bare α-Al2O3(0001), surface Al atom (bonded to 5 O; 1.5 Å below the adsorbate-free surface's top heavy atom; one of 2 alike) beside reacted SiHCl3 (split into Cl2HSi (on Al and O) and Cl (on Al)), coverage 0.73 per nm² by r2SCAN on r2SCAN+rVV10 geometries (remark: other products may be lower) -> ground-state Bader charge of Al 2.50 e, final-state partial charge on Al from Bader analysis, including the charge of the core hole 2.96 e